Simulation summary

1. the gas-phase dissociative ionization e⁻ + C2F5CH=CH2 → CF3CF2CHCH⁺ (rearranged) + H + 2 e⁻, parent molecule: 3,3,4,4,4-pentafluoro-1-butene: PBE0-D3(BJ)//ωB97X-D3(BJ) thermodynamic energy threshold E$_{thr}$ at 0 K 13.04 eV
2. gas-phase dissociative ionization e⁻ + MoO2Cl2(SMe2) → MoO2Cl2 + Me2S⁺ + 2 e⁻: ωB97M-V//ωB97X-D3(BJ) (remark: not checked against measurements) thermodynamic energy threshold E$_{thr}$ at 0 K 9.12 eV
3. the gas-phase dissociative electron attachment e⁻ + MoCp2(NH2) → MoCp(NH2)⁻ + Cp: ωB97M-V//ωB97X-D3(BJ) (remark: not checked against measurements) thermodynamic energy threshold E$_{thr}$ at 0 K 3.14 eV
4. gas-phase dissociative electron attachment e⁻ + Al(MeCp)Me2 → AlMe2 + MeCp⁻: B2GP-PLYP-D3(BJ)//ωB97X-D3(BJ) (remark: not checked against measurements) thermodynamic energy threshold E$_{thr}$ at 0 K 1.68 eV
5. gas-phase dissociative ionization e⁻ + GaMe2(CF3) → GaMe2 + CF3⁺ + 2 e⁻: B2GP-PLYP-D3(BJ)//ωB97X-D3(BJ) (remark: not checked against measurements) thermodynamic energy threshold E$_{thr}$ at 0 K 12.33 eV
6. gas-phase electron–RuOBr$_4$ collision process yielding the RuOBr$_3$⁺ fragment ion, a neutral Br atom and 2 free electrons: ωB97M-V//ωB97X-D3(BJ) (remark: not checked against measurements) thermodynamic energy threshold E$_{thr}$ at 0 K 10.45 eV
7. reaction PCl$_2$Br(g) + e⁻ → PCl$_2$(g) + Br⁻(g): CCSD(T)//ωB97X-D3(BJ) (remark: not checked against measurements) thermodynamic energy threshold E$_{thr}$ at 0 K -0.70 eV
8. the gas-phase dissociative ionization e⁻ + CF3CF2CHF2 → CF3CF2CHF⁺ + F + 2 e⁻, parent molecule: 1,1,1,2,2,3,3-heptafluoropropane: ωB97M-V//ωB97X-D3(BJ) thermodynamic energy threshold E$_{thr}$ at 0 K 14.46 eV